r2SCAN run on Nb3Sb2Te5 [I-43m] finished: distance between the nearest niobium and tellurium atoms = 2.89 Å, distance between the nearest niobium and antimony atoms = 2.91 Å
r²SCAN+U run on Cr(BF₄)F [#15] finished: distance between the nearest boron and fluorine atoms = 1.38 Å, distance between the nearest chromium and fluorine atoms = 1.94 Å
r2SCAN run on YbBi₂O₄Cl [#123] finished: distance between the nearest bismuth and oxygen atoms = 2.22 Å, distance between the nearest ytterbium and oxygen atoms = 2.35 Å, distance between the nearest bismuth and chlorine atoms = 3.37 Å
r2SCAN run on La₄MnOS₆ [#186] finished: distance between the nearest lanthanum and oxygen atoms = 2.37 Å, distance between the nearest manganese and sulfur atoms = 2.50 Å, distance between the nearest lanthanum and sulfur atoms = 2.84 Å
r2SCAN run on K₂PtS₂ [#71] finished: distance between the nearest platinum and sulfur atoms = 2.37 Å, distance between the nearest potassium and sulfur atoms = 3.26 Å
r2SCAN run on Tl₂MoO₄ [#5] finished: distance between the nearest molybdenum and oxygen atoms = 1.77 Å, distance between the nearest thallium and oxygen atoms = 2.53 Å
r²SCAN+rVV10 run on Bi₂Ge₂Se₅ [#164] finished: distance between the nearest germanium and selenium atoms = 2.81 Å, distance between the nearest bismuth and selenium atoms = 2.84 Å
r2SCAN run on BaB₄S₇ [#31] finished: distance between the nearest boron and sulfur atoms = 1.89 Å, distance between the nearest barium and sulfur atoms = 3.22 Å
r2SCAN run on CaMg₂Al₂N₄ [#8] finished: distance between the nearest aluminum and nitrogen atoms = 1.87 Å, distance between the nearest magnesium and nitrogen atoms = 2.02 Å, distance between the nearest calcium and nitrogen atoms = 2.55 Å
r2SCAN run on KNaEuNbO₅ [#129] finished: distance between the nearest niobium and oxygen atoms = 1.84 Å, distance between the nearest sodium and oxygen atoms = 2.27 Å, distance between the nearest europium and oxygen atoms = 2.45 Å, distance between the nearest potassium and oxygen atoms = 2.85 Å
r²SCAN+U run on Ag₃MnF₈ [#148] finished: distance between the nearest manganese and fluorine atoms = 1.83 Å, distance between the nearest silver and fluorine atoms = 2.16 Å
r2SCAN run on Ca₃Al₂N₄ [#14] finished: distance between the nearest aluminum and nitrogen atoms = 1.82 Å, distance between the nearest calcium and nitrogen atoms = 2.33 Å
r2SCAN run on Mg3Nb2O8 [C2/m] finished: distance between the nearest niobium and oxygen atoms = 1.84 Å, distance between the nearest magnesium and oxygen atoms = 2.07 Å
r²SCAN+rVV10 run on SrCaMgSbAs [Cmc21] finished: distance between the nearest magnesium and arsenic atoms = 2.65 Å, distance between the nearest magnesium and antimony atoms = 2.91 Å, distance between the nearest calcium and arsenic atoms = 2.93 Å, distance between the nearest strontium and arsenic atoms = 3.15 Å
r²SCAN+rVV10 run on RhTeCl [#12] finished: distance between the nearest rhodium and chlorine atoms = 2.52 Å, distance between the nearest rhodium and tellurium atoms = 2.56 Å
r2SCAN run on InPO₄·H₂O [#2] finished: distance between the nearest hydrogen and oxygen atoms = 0.98 Å, distance between the nearest phosphorus and oxygen atoms = 1.51 Å, distance between the nearest indium and oxygen atoms = 2.08 Å